Within r²SCAN+SOC, BF4In in No. 62 is found to have an energy separation of the spin-split valence bands of 0.00 meV, an α (VB spin splitting) of 0.00 eV Å, a magnitude of the conduction-band spin splitting of 0.00 meV and a spin-splitting coefficient α for conduction electrons of 0.00 eV Å. Within r²SCAN, N3Sn2Ti5 in No. 166 is found to have a free-carrier plasma frequency of 4.14 eV, a Fermi-surface rms average of v_F of 3.55 ×10⁵ m/s, a λ × ρ_0 of 11.7 ×10⁻¹⁶ Ω m², a ħω_p,min of 3.01 eV, a plasma frequency along the direction where it is highest of 4.60 eV and a figure of merit ρλ along the optimal transport axis of 9.64 ×10⁻¹⁶ Ω m².